| Formula | Symmetry | Functional | Result |
|---|---|---|---|
| Sn2Ge5Te2I10 | P-3m1, No. 164 | r2SCAN+rVV10 | V/N 35.0 Å^3/atom |
| CdAl2SeS3 | P1 | DFT-r2SCAN | ε∞ (r2SCAN) 4.86 |